Calculated properties

- La3Rh9P2 (P-3m1), As_P defect, 1 out of 4: r²SCAN substitution energy 1.21 eV
- Y2Ir3PtSi4 (C222), As_Si defect (site 3 of 3), 1 out of 12: TM (remark: doubtful: it includes the strain energy of another functional's geometry) substitution energy 0.80 eV
- Ti3Pd5 (P4/mmm), Pb_Ti defect (next to 10 Pd and 4 Ti), 1 out of 12: r2SCAN+rVV10+SOC (remark: doubtful: it includes the strain energy of another functional's geometry) substitution energy 1.61 eV
- GaAl2P3 (P3m1), B_Ga defect (site 2 of 2), 1 out of 8: HSE06 (remark: doubtful: it includes the strain energy of another functional's geometry) substitution energy 1.62 eV
- Sc4AuZnGa2 (R-3m), Cd_Zn defect, 1 out of 4: r2SCAN+SOC substitution energy 0.26 eV
- wolframite-type ScTaO4, vanadium incorporated on the Sc sublattice, 1 out of 4: HSE06 substitution energy 2.74 eV
- Ruddlesden-Popper Ba2SnO4 (I4/mmm), Pd substituting for Sn, 1 in 5: MACE-MPA-0 (machine-learned potential) substitution energy 4.35 eV
- Ta2WMo2Si3 (C2/c), Pb_Ta defect, 1 out of 8: TM (remark: doubtful: it includes the strain energy of another functional's geometry) substitution energy 4.65 eV
- Cu3AsS4 (I-42m), Zn substituting for As, 1 in 5: HSE06 substitution energy 0.73 eV
- In7Te10 (R32), Cu_In defect (site 3 of 3), 1 out of 14: HSE06 substitution energy 0.88 eV
- LiH2OCl (Pmma), P_O defect, 1 out of 8: PBEsol+D3(BJ) (remark: doubtful: it includes the strain energy of another functional's geometry) substitution energy 6.25 eV
- ScSnO2 (R-3m), Mn_Sn defect, 1 out of 7: r²SCAN (remark: doubtful) substitution energy -1.03 eV